Compound & Symmetry & System & Method & Remark & Result \\
\hline
L12 Pt$_{3}$Sn & - & Cu$_{\mathrm{Sn}}$ center, 12.5% Cu-doped & DFT (LDA) & - & DOS within ~0.4 eV of E$_{F}$ 0.517 states/eV per atom \\
ordered Ba$_{0.5}$Ca$_{0.5}$AgZn & C2/m & Sr$_{\mathrm{Ca}}$ center, 1/4 substitution & MACE-MPA-0 (machine-learned potential) & - & substitutional energy 0.18 eV \\
Zr$_{3}$Ta$_{5}$C$_{8}$ & C2/m & - & rev-vdW-DF2 & - & DOS within ~0.4 eV of E$_{F}$ 0.278 states/eV per atom \\
ordered Ta$_{0.75}$Nb$_{0.25}$Ru$_{3}$ & Im-3m & - & DFT-HSE06 & - & cell volume per atom 14.3 A^3/atom \\
TiCoSn & Pnma & - & optPBE-vdW & doubtful: it includes the strain energy of another functional's geometry & formation enthalpy -0.32 eV per atom \\
CaTlI3 & P21/m & - & r²SCAN+rVV10 & - & lattice constant a 9.198 angstrom; unit-cell parameter b 4.588 angstrom; c-axis lattice parameter 9.749 angstrom; ρ$_{calc}$ 5.078 g cm⁻³; average nearest-neighbor distance 3.147 angstrom; β angle of the conventional unit cell 96.39 degrees \\
SnZnSSe & R3m & sheet, 2 layers & rev-vdW-DF2 & doubtful & electron affinity 4.17 eV \\
Hf$_{2}$Nb$_{2}$TiC$_{5}$ & R3m & - & r²SCAN-L & - & DOS within ~0.4 eV of E$_{F}$ 0.287 states/eV per atom \\
CaPdGa$_{2}$Ge & I4mm & (1 0 0) slab, t$_{film}$ = 4.1 Å & DFT (LDA) & doubtful & DOS within ~0.2 eV of E$_{F}$ 0.451 states/eV per atom \\
Ba2WO3F4 & Cc & - & CAM-B3LYP & - & computed VBM–CBM gap 8.36 eV \\
Ti$_{5}$In$_{2}$Sn & I4/mmm & (1 0 0) slab, t$_{film}$ = 4.1 Å & DFT-r2SCAN & - & E$_{surf}$ 1.51 J/m2 \\
Lu$_{4}$Zr$_{3}$O$_{12}$ & P1 & - & DFT-PBEsol & - & ε(0) 21.5 \\